Q: What does r²SCAN+rVV10 give for a parallel bilayer of BN with its upper layer shifted 5/12 of the cell's long diagonal from Ab Ab stacking (at +2% biaxial strain, sites lettered from the bottom, anions in capitals, Ab Bc is at 1/3) (remark: not checked against measurements)?
A: The energy relative to Ab Bc stacking is 2.72 meV per unit cell, the perpendicular distance between facing atomic planes of neighbouring layers is 3.318 angstrom and the electrostatic potential offset between vacuum plateaus (top minus bottom) is 86.7 mV.